First-principles data

When ScPdSn (F-43m) is calculated with PET-OMAD-S (machine-learned potential), the bulk modulus is 99 GPa.
We ran PET-OMat-S+D3(BJ) (machine-learned potential) on Cu2SnCl6 (R-3) and found that its bulk modulus is 21 GPa.
We ran HSE06 hybrid DFT on ScZrTi2As2 (I4mm) and found that its bulk modulus is 133 GPa.
When TaSiAs (P4/nmm) is calculated with PET-OMAD-S (machine-learned potential), the bulk modulus is 162 GPa.
We ran HSE06 hybrid DFT on V6IrGe (Pm-3) and found that its bulk modulus is 238 GPa.
We ran PET-OMAD-S (machine-learned potential) on Ga3P2As (Pmn21) and found that its bulk modulus is 73 GPa.
When ordered Hg0.2Zn0.8Te (Imm2) is calculated with PET-OMAD-S (machine-learned potential), the bulk modulus is 47 GPa.
When Ni5AuPd2 (Cmmm) is calculated with EAM (force field), the bulk modulus is 140 GPa.
When HfTiIr6 (Fm-3m) is calculated with HSE12s, the bulk modulus is 328 GPa.
When MnFe2Ni3 (P2/m) is calculated with MEAM (force field), the bulk modulus is 172 GPa.
When BeZn4Se5 (I-4) is calculated with MACE-MPA-0 (machine-learned potential), the bulk modulus is 62 GPa.
We ran PET-OMat-S (machine-learned potential) on CdAg2VS4 (I-4) and found that its bulk modulus is 56 GPa.
When ordered LiGaSe1.5Te0.5 (C2) is calculated with PET-MAD-S 1.6+D3(BJ) (machine-learned potential), the bulk modulus is 37 GPa.
We ran SevenNet-l3i5 (machine-learned potential) on MgZr2Al (P4/mmm) and found that its bulk modulus is 82 GPa.
We ran PET-OMAD-S (machine-learned potential) on Zr4BiAs3Se4 (Cm) and found that its bulk modulus is 83 GPa.
We ran DFT (PBEsol) on ordered RuGe0.25Si0.75 (R3) and found that its bulk modulus is 221 GPa.
We ran PET-OMat-S (machine-learned potential) on Al3N2P (P31m) and found that its bulk modulus is 135 GPa.
We ran DFT (PBEsol) on Ta3Ga (Pm-3n) and found that its bulk modulus is 194 GPa.
When ordered In0.5Ga0.5As0.25Sb0.75 (P3m1) is calculated with PET-MAD-S 1.6 (machine-learned potential), the bulk modulus is 47 GPa.
We ran HSE06 hybrid DFT on AgSn3 (P4/mmm) and found that its bulk modulus is 60 GPa.
When ScZr2Al (I4/mmm) is calculated with PET-MAD-S 1.6 (machine-learned potential), the bulk modulus is 75 GPa.
When RuLiZn2 (Fm-3m) is calculated with DFT (PBEsol), the bulk modulus is 123 GPa.
We ran PET-OMat-S (machine-learned potential) on Ca2VO3 (Immm) and found that its bulk modulus is 115 GPa.
We ran MACE-MPA-0 (machine-learned potential) on Hf5Ni (P4/mmm) and found that its bulk modulus is 109 GPa.